Relaxed structures from a DFT study of Ag on Ge's site at the 90° Shockley partial in Ge (Fd-3m)

They can include metastable forms and reference structures, such as a clean host or a free molecule. Learned potentials proposed many of the starting structures, and made any amorphous part.

The defect in the dipole's cell (AgGe575, net moment 1 μB), relaxed in r2SCAN:
576
Lattice="19.6782 -19.7375 0.0104 21.9969 19.7375 -0.0297 0 0 16.0607" pbc="T T T"
Ge 22.773 -16.016 0.006
Ge 22.688 -13.558 0.006
Ge 18.032 -12.748 0.005
Ge 24.968 -12.691 0.007
Ge 11.002 -10.298 0.01
Ge 18.015 -10.279 0.006
Ge 24.948 -10.248 0.006
Ge 20.341 -9.454 0.006
Ge 20.383 -6.991 0.01
Ge 27.279 -6.991 0.005
Ge 15.736 -6.163 0.002
Ge 22.711 -6.161 0.009
Ge 29.586 -6.206 0.03
Ge 8.614 -6.141 0.004
Ge 15.844 -3.692 0.005
Ge 22.829 -3.701 0.012
Ge 3.826 -2.873 0.01
Ge 18.22 -2.884 0.007
Ge 25.164 -2.868 0.009
Ge 18.537 -0.432 0.015
Ge 25.456 -0.417 -0.002
Ge 1.113 0.416 0.009
Ge 20.875 0.413 0.001
Ge 7.667 2.92 -0.008
Ge 21.155 2.867 0.009
Ge 28.146 2.856 0.017
Ge 14.357 3.016 0.018
Ge 23.498 3.704 0.013
Ge 16.662 3.756 0.007
Ge 30.616 6.132 0.034
Ge 16.722 6.191 0.005
Ge 23.608 6.165 0.005
Ge 32.977 6.93 -0.014
Ge 19.028 6.998 0.001
Ge 25.946 6.983 0.011
Ge 19.05 9.444 -0.003
Ge 12.157 9.458 -0.015
Ge 25.98 9.451 -0.001
Ge 14.46 10.238 0.016
Ge 21.351 10.278 -0.009
Ge 28.313 10.268 0.005
Ge 14.439 12.67 0.043
Ge 21.316 12.735 -0.019
Ge 28.29 12.746 -0.011
Ge 16.728 13.475 -0.018
Ge 23.619 13.566 -0.02
Ge 23.521 16.026 -0.027
Ge 29.646 -3.764 0.062
Ge 31.951 -3.02 0.122
Ge 3.483 -0.411 0.069
Ge 7.946 0.452 0.067
Ge 30.541 3.64 0.073
Ge 13.929 0.638 0.278
Ge 32.38 -0.663 0.709
Ge 11.606 0.647 1.306
Ge 34.735 -0.626 1.694
Ge 11.039 3 1.842
Ge 12.202 -6.083 1.94
Ge 12.24 -3.577 1.874
Ge 39.304 0.407 1.917
Ge 8.712 7.068 1.939
Ge 17.015 -16.862 1.995
Ge 19.315 -16.021 2.007
Ge 19.22 -13.563 2.009
Ge 26.119 -13.525 1.998
Ge 14.49 -12.803 2.01
Ge 21.525 -12.735 2.01
Ge 14.498 -10.303 2.005
Ge 21.5 -10.277 2.011
Ge 28.377 -10.248 1.986
Ge 16.838 -9.468 2.016
Ge 30.692 -9.501 2.006
Ge 9.836 -9.433 2.022
Ge 23.804 -9.439 2.015
Ge 30.691 -7.083 2.019
Ge 16.881 -6.987 2.021
Ge 23.839 -6.987 2.018
Ge 9.846 -6.923 2.008
Ge 19.228 -6.173 2.02
Ge 26.149 -6.168 2.012
Ge 5.034 -3.682 2.024
Ge 19.342 -3.706 2.027
Ge 26.246 -3.714 2.023
Ge 35.219 -3.014 1.983
Ge 21.694 -2.877 2.02
Ge 7.356 -2.823 2.037
Ge 14.688 -2.819 1.99
Ge 21.954 -0.42 2.023
Ge 28.754 -0.438 2.04
Ge 17.504 0.414 2.046
Ge 24.309 0.42 2.003
Ge 4.255 2.889 2.007
Ge 17.722 2.87 2.018
Ge 24.634 2.872 2.025
Ge 34.14 3.519 1.987
Ge 20.042 3.697 2.019
Ge 27.014 3.679 2.042
Ge 6.501 3.771 1.977
Ge 13.269 3.894 1.999
Ge 34.143 6.045 1.985
Ge 20.147 6.154 2.009
Ge 27.11 6.154 2.022
Ge 13.296 6.3 2.011
Ge 15.609 7.021 2.013
Ge 22.464 6.993 2.011
Ge 15.616 9.447 2.019
Ge 22.501 9.455 2.002
Ge 29.498 9.451 2.02
Ge 17.909 10.262 2.006
Ge 24.819 10.285 2.003
Ge 17.874 12.702 2.001
Ge 24.796 12.752 1.993
Ge 20.153 13.553 1.987
Ge 27.115 13.587 1.995
Ge 20.052 16.007 1.972
Ge 22.328 16.85 1.974
Ge 21.974 19.308 1.96
Ge 32.98 -6.297 2.088
Ge 32.968 -3.874 2.142
Ge 28.555 -2.907 2.058
Ge 15.185 -0.387 2.088
Ge 4.66 0.438 2.076
Ge 31.674 2.757 2.105
Ge 29.468 6.954 2.056
Ge 7.077 -0.353 2.19
Ge 31.045 0.348 2.454
Ge 11.746 -0.356 3.612
Ge 35.764 0.353 3.776
Ge 11.136 -2.765 3.91
Ge 38.171 -0.442 3.899
Ge 9.881 3.854 3.861
Ge 9.868 6.277 3.923
Ge 20.495 -16.851 4.015
Ge 22.776 -16.01 4.022
Ge 15.718 -13.586 4.011
Ge 22.681 -13.559 4.019
Ge 18.04 -12.752 4.017
Ge 24.97 -12.728 4.016
Ge 11.005 -10.301 4.023
Ge 18.02 -10.285 4.019
Ge 24.937 -10.284 4.017
Ge 20.343 -9.462 4.02
Ge 27.23 -9.466 4.002
Ge 13.335 -9.43 4.005
Ge 20.383 -6.999 4.023
Ge 27.238 -7.038 4.017
Ge 13.356 -6.924 3.984
Ge 29.547 -6.306 4.018
Ge 22.703 -6.167 4.025
Ge 8.685 -6.05 4.027
Ge 15.721 -6.133 4.028
Ge 29.573 -3.9 4.039
Ge 36.339 -3.772 4.015
Ge 15.8 -3.651 4.038
Ge 22.813 -3.71 4.028
Ge 8.672 -3.528 4.019
Ge 3.799 -2.88 4.018
Ge 18.198 -2.869 4.038
Ge 25.134 -2.883 4.029
Ge 3.454 -0.419 4.016
Ge 25.345 -0.425 4.034
Ge 1.118 0.423 3.976
Ge 27.654 0.385 4.029
Ge 35.473 2.821 3.96
Ge 14.293 2.905 3.985
Ge 21.159 2.868 4.031
Ge 7.613 3.019 4.012
Ge 16.609 3.696 4.021
Ge 23.5 3.705 4.032
Ge 37.795 3.682 3.971
Ge 16.703 6.147 4.016
Ge 23.614 6.172 4.02
Ge 32.99 6.925 4.005
Ge 19.011 6.969 4.016
Ge 25.954 6.998 4.023
Ge 12.158 7.066 4.017
Ge 19.044 9.419 4.007
Ge 12.155 9.484 4.024
Ge 25.996 9.475 4.011
Ge 14.472 10.229 4.031
Ge 21.341 10.267 4.008
Ge 28.333 10.315 4.016
Ge 21.31 12.726 3.995
Ge 28.336 12.808 4.002
Ge 16.725 13.518 4.006
Ge 23.609 13.558 3.996
Ge 23.504 16.016 3.983
Ge 18.904 16.846 3.977
Ge 18.504 -0.415 4.103
Ge 14.043 0.442 4.07
Ge 20.871 0.413 4.067
Ge 28.151 2.821 4.065
Ge 30.595 3.582 4.147
Ge 30.634 6.089 4.079
Ge 14.46 12.65 4.057
Ge 31.805 -3.011 4.158
Ge 8.043 0.63 4.295
Ge 31.22 -0.665 4.72
Ge 10.354 0.639 5.34
Ge 28.932 -0.642 5.821
Ge 34.912 -0.455 5.894
Ge 39.347 0.411 5.908
Ge 10.915 2.981 5.871
Ge 17.006 -16.864 6.015
Ge 19.309 -16.028 6.025
Ge 19.216 -13.568 6.029
Ge 26.115 -13.509 6.039
Ge 14.548 -12.742 6.02
Ge 21.522 -12.742 6.03
Ge 14.528 -10.263 6.01
Ge 21.492 -10.285 6.031
Ge 28.384 -10.258 6.004
Ge 23.796 -9.457 6.026
Ge 30.685 -9.464 6.037
Ge 9.837 -9.44 6.032
Ge 16.862 -9.447 6.024
Ge 16.898 -6.977 6.025
Ge 23.823 -7.009 6.033
Ge 30.686 -7.043 6.047
Ge 9.847 -6.933 6.03
Ge 19.242 -6.168 6.031
Ge 26.129 -6.203 6.027
Ge 12.197 -6.09 6.008
Ge 26.195 -3.766 6.04
Ge 5.013 -3.699 6.019
Ge 19.357 -3.707 6.035
Ge 12.228 -3.587 5.986
Ge 28.497 -3.025 6.029
Ge 21.706 -2.875 6.041
Ge 35.179 -2.927 5.998
Ge 7.317 -2.817 6.014
Ge 4.255 2.902 6.021
Ge 17.705 2.866 6.037
Ge 24.634 2.877 6.043
Ge 13.227 3.738 6.001
Ge 20.035 3.688 6.036
Ge 27.003 3.692 6.049
Ge 34.305 3.663 6.01
Ge 6.508 3.793 6.039
Ge 20.143 6.149 6.026
Ge 34.226 6.141 6.005
Ge 13.264 6.185 6.01
Ge 27.106 6.163 6.034
Ge 8.726 7.047 5.958
Ge 15.577 6.967 6.022
Ge 22.463 6.984 6.027
Ge 15.605 9.401 6.026
Ge 22.498 9.447 6.016
Ge 29.494 9.464 6.025
Ge 17.901 10.235 6.009
Ge 24.816 10.276 6.018
Ge 17.881 12.679 5.993
Ge 24.787 12.742 6.005
Ge 20.155 13.552 5.998
Ge 27.104 13.574 6.006
Ge 20.068 16.011 5.985
Ge 22.344 16.855 5.991
Ge 22.031 19.32 5.959
Ge 32.99 -6.284 6.063
Ge 32.967 -3.863 6.104
Ge 14.645 -2.817 6.072
Ge 6.791 -0.381 6.121
Ge 22 -0.423 6.064
Ge 4.482 0.434 6.053
Ge 17.336 0.421 6.116
Ge 24.333 0.423 6.067
Ge 31.982 2.801 6.124
Ge 29.458 6.975 6.051
Ge 14.905 -0.35 6.213
Ge 32.641 0.386 6.354
Ge 10.222 -0.389 7.619
Ge 10.855 -2.801 7.915
Ge 38.344 -0.44 7.948
Ge 27.997 0.346 7.941
Ge 36.047 0.378 7.876
Ge 9.882 3.842 7.912
Ge 20.488 -16.853 8.038
Ge 22.772 -16.016 8.04
Ge 15.73 -13.566 8.035
Ge 22.687 -13.557 8.039
Ge 18.048 -12.736 8.039
Ge 24.968 -12.691 8.038
Ge 11.01 -10.292 8.041
Ge 18.024 -10.268 8.039
Ge 24.948 -10.247 8.037
Ge 13.347 -9.452 8.021
Ge 20.347 -9.448 8.04
Ge 27.25 -9.429 8.013
Ge 13.384 -6.963 8
Ge 20.387 -6.985 8.045
Ge 27.279 -6.988 8.034
Ge 15.741 -6.158 8.036
Ge 22.714 -6.159 8.045
Ge 8.613 -6.139 8.035
Ge 36.349 -3.811 7.968
Ge 8.529 -3.663 8.024
Ge 15.849 -3.689 8.04
Ge 3.827 -2.87 8.043
Ge 18.227 -2.88 8.047
Ge 25.564 -0.427 8.006
Ge 1.113 0.417 8.046
Ge 28.217 2.82 8.008
Ge 35.516 2.815 8.017
Ge 7.663 2.921 8.023
Ge 21.158 2.865 8.047
Ge 14.354 3.015 8.05
Ge 37.816 3.704 8.011
Ge 16.658 3.756 8.04
Ge 30.648 6.1 8.034
Ge 16.721 6.191 8.036
Ge 23.609 6.162 8.038
Ge 9.859 6.265 7.968
Ge 32.997 6.939 8.011
Ge 12.158 7.038 8.012
Ge 19.026 6.997 8.03
Ge 25.947 6.98 8.041
Ge 19.051 9.443 8.022
Ge 12.157 9.462 8.02
Ge 25.98 9.451 8.029
Ge 14.472 10.216 8.03
Ge 21.35 10.281 8.021
Ge 28.311 10.274 8.033
Ge 14.462 12.638 8.037
Ge 21.318 12.738 8.01
Ge 28.288 12.751 8.018
Ge 16.736 13.49 7.988
Ge 23.619 13.57 8.012
Ge 23.523 16.03 8.005
Ge 18.91 16.83 7.985
Ge 29.587 -6.19 8.052
Ge 22.829 -3.697 8.053
Ge 29.639 -3.745 8.066
Ge 31.957 -3.008 8.146
Ge 25.163 -2.869 8.051
Ge 3.482 -0.408 8.104
Ge 18.551 -0.429 8.063
Ge 20.897 0.411 8.063
Ge 7.939 0.452 8.097
Ge 30.623 3.597 8.063
Ge 23.502 3.699 8.051
Ge 13.925 0.637 8.31
Ge 32.497 -0.644 8.586
Ge 11.601 0.647 9.336
Ge 34.788 -0.667 9.673
Ge 12.239 -3.576 9.905
Ge 11.037 3 9.872
Ge 17.021 -16.86 10.045
Ge 19.319 -16.017 10.05
Ge 19.224 -13.559 10.046
Ge 26.119 -13.521 10.03
Ge 14.499 -12.795 10.041
Ge 21.53 -12.73 10.045
Ge 14.504 -10.297 10.037
Ge 21.506 -10.271 10.045
Ge 28.377 -10.242 10.018
Ge 16.844 -9.462 10.049
Ge 30.687 -9.485 10.04
Ge 9.838 -9.433 10.05
Ge 23.812 -9.431 10.048
Ge 30.691 -7.06 10.05
Ge 9.846 -6.923 10.038
Ge 26.165 -6.153 10.046
Ge 12.202 -6.082 9.972
Ge 35.244 -3.052 9.986
Ge 14.686 -2.818 10.022
Ge 24.442 0.404 10.047
Ge 39.344 0.413 9.992
Ge 4.254 2.891 10.041
Ge 24.67 2.864 10.045
Ge 34.156 3.528 10.013
Ge 27.054 3.651 10.038
Ge 6.5 3.773 10.009
Ge 13.267 3.894 10.03
Ge 27.126 6.135 10.035
Ge 34.157 6.052 10.013
Ge 20.145 6.158 10.04
Ge 13.295 6.3 10.042
Ge 15.608 7.023 10.044
Ge 22.464 6.994 10.041
Ge 8.712 7.071 9.971
Ge 15.615 9.448 10.047
Ge 29.503 9.443 10.034
Ge 22.499 9.456 10.032
Ge 17.909 10.262 10.027
Ge 24.819 10.285 10.032
Ge 17.875 12.701 10.012
Ge 24.794 12.752 10.024
Ge 20.155 13.55 10.017
Ge 27.114 13.587 10.027
Ge 20.056 16.001 9.999
Ge 22.33 16.849 10.01
Ge 22 19.309 10.02
Ge 16.887 -6.981 10.055
Ge 23.853 -6.978 10.051
Ge 33.006 -6.361 10.074
Ge 19.236 -6.167 10.056
Ge 33.013 -3.96 10.109
Ge 5.031 -3.682 10.057
Ge 19.355 -3.7 10.066
Ge 26.277 -3.699 10.057
Ge 21.713 -2.87 10.064
Ge 28.592 -2.887 10.086
Ge 7.355 -2.823 10.069
Ge 15.182 -0.386 10.12
Ge 22.039 -0.419 10.067
Ge 28.942 -0.439 10.07
Ge 4.657 0.439 10.112
Ge 17.498 0.419 10.08
Ge 31.72 2.735 10.11
Ge 17.72 2.875 10.052
Ge 20.041 3.701 10.051
Ge 29.482 6.943 10.051
Ge 7.074 -0.352 10.223
Ge 31.266 0.288 10.426
Ge 11.742 -0.357 11.64
Ge 35.695 0.299 11.823
Ge 11.133 -2.765 11.94
Ge 38.147 -0.463 11.939
Ge 9.881 3.854 11.893
Ge 15.704 -13.602 12.045
Ge 24.98 -12.711 12.049
Ge 24.956 -10.261 12.05
Ge 13.333 -9.431 12.035
Ge 27.252 -9.43 12.034
Ge 27.282 -6.989 12.05
Ge 13.356 -6.924 12.015
Ge 36.35 -3.818 12.024
Ge 8.671 -3.53 12.05
Ge 1.13 0.426 12.03
Ge 35.43 2.779 12.002
Ge 14.291 2.906 12.014
Ge 7.614 3.019 12.043
Ge 23.516 3.701 12.046
Ge 37.762 3.661 12.013
Ge 23.62 6.168 12.042
Ge 9.868 6.278 11.953
Ge 32.988 6.927 12.027
Ge 19.009 6.976 12.045
Ge 25.963 6.987 12.037
Ge 12.156 7.068 12.046
Ge 19.038 9.426 12.036
Ge 26 9.467 12.033
Ge 21.339 10.267 12.039
Ge 28.338 10.303 12.038
Ge 21.306 12.724 12.028
Ge 28.337 12.799 12.029
Ge 16.729 13.488 12.027
Ge 23.607 13.555 12.029
Ge 23.5 16.012 12.018
Ge 18.904 16.83 12.006
Ge 20.502 -16.847 12.054
Ge 22.783 -16.003 12.058
Ge 22.69 -13.549 12.052
Ge 18.03 -12.759 12.051
Ge 11.006 -10.301 12.052
Ge 18.019 -10.289 12.051
Ge 20.345 -9.459 12.053
Ge 20.394 -6.995 12.056
Ge 22.721 -6.155 12.059
Ge 29.591 -6.21 12.056
Ge 8.683 -6.053 12.056
Ge 15.72 -6.133 12.058
Ge 29.703 -3.767 12.067
Ge 15.799 -3.65 12.068
Ge 22.85 -3.696 12.066
Ge 31.98 -2.97 12.07
Ge 3.796 -2.883 12.054
Ge 18.197 -2.866 12.068
Ge 25.187 -2.862 12.07
Ge 3.462 -0.42 12.06
Ge 18.514 -0.414 12.125
Ge 25.527 -0.415 12.1
Ge 14.037 0.444 12.098
Ge 20.889 0.414 12.079
Ge 27.916 0.391 12.122
Ge 28.182 2.849 12.085
Ge 21.169 2.869 12.054
Ge 30.585 3.618 12.119
Ge 16.606 3.704 12.053
Ge 30.634 6.111 12.083
Ge 16.699 6.156 12.051
Ge 12.153 9.487 12.052
Ge 14.47 10.228 12.064
Ge 14.454 12.648 12.087
Ge 8.044 0.63 12.326
Ag 32.614 -0.493 12.411
Ge 10.356 0.64 13.37
Ge 34.719 -0.623 13.895
Ge 39.312 0.4 13.943
Ge 10.917 2.981 13.901
Ge 16.994 -16.872 14.044
Ge 14.505 -12.785 14.05
Ge 14.506 -10.292 14.04
Ge 28.385 -10.255 14.034
Ge 12.195 -6.091 14.038
Ge 5.014 -3.705 14.05
Ge 12.226 -3.588 14.015
Ge 35.223 -3.017 14.035
Ge 7.317 -2.82 14.045
Ge 34.194 3.57 14.04
Ge 13.229 3.739 14.03
Ge 34.167 6.079 14.034
Ge 13.264 6.185 14.038
Ge 8.727 7.049 13.988
Ge 22.499 9.446 14.044
Ge 17.898 10.236 14.045
Ge 24.819 10.269 14.043
Ge 17.872 12.676 14.034
Ge 24.789 12.736 14.033
Ge 20.149 13.547 14.034
Ge 27.106 13.566 14.035
Ge 20.055 16.004 14.022
Ge 22.333 16.85 14.025
Ge 22.012 19.315 13.997
Ge 19.302 -16.03 14.057
Ge 19.216 -13.567 14.059
Ge 26.118 -13.507 14.069
Ge 21.525 -12.734 14.061
Ge 21.504 -10.273 14.061
Ge 16.846 -9.466 14.054
Ge 30.683 -9.46 14.064
Ge 9.835 -9.442 14.061
Ge 23.813 -9.432 14.056
Ge 16.891 -6.99 14.053
Ge 23.859 -6.975 14.064
Ge 30.684 -7.036 14.075
Ge 9.845 -6.936 14.06
Ge 32.982 -6.288 14.103
Ge 19.237 -6.175 14.059
Ge 26.176 -6.144 14.06
Ge 32.974 -3.864 14.112
Ge 19.357 -3.711 14.061
Ge 26.303 -3.687 14.074
Ge 21.709 -2.874 14.064
Ge 28.647 -2.895 14.085
Ge 14.641 -2.817 14.1
Ge 29.141 -0.464 14.13
Ge 22.009 -0.422 14.072
Ge 4.493 0.435 14.089
Ge 17.331 0.423 14.133
Ge 24.349 0.426 14.062
Ge 4.262 2.903 14.053
Ge 17.707 2.867 14.063
Ge 24.637 2.881 14.066
Ge 20.039 3.693 14.057
Ge 27.002 3.701 14.069
Ge 6.513 3.796 14.071
Ge 20.144 6.153 14.053
Ge 27.103 6.168 14.06
Ge 15.574 6.978 14.059
Ge 22.466 6.983 14.051
Ge 29.457 6.971 14.075
Ge 15.597 9.417 14.07
Ge 29.493 9.459 14.054
Ge 6.798 -0.382 14.154
Ge 14.901 -0.349 14.237
Ge 31.785 2.807 14.158
Ge 31.637 0.349 14.579
Ge 10.227 -0.389 15.651
Ge 35.868 0.351 15.846
Ge 10.856 -2.801 15.945
Ge 38.228 -0.453 15.945
Ge 9.885 3.842 15.942
Ge 13.34 -9.46 16.05
Ge 27.249 -9.431 16.043
Ge 13.38 -6.969 16.028
Ge 36.338 -3.836 16.042
Ge 27.83 0.4 16.03
Ge 35.462 2.8 16.03
Ge 37.781 3.683 16.031
Ge 9.861 6.264 15.997
Ge 12.16 7.035 16.039
Ge 18.889 16.827 16.022
Ge 20.491 -16.855 16.063
Ge 15.708 -13.584 16.06
Ge 8.53 -3.664 16.054
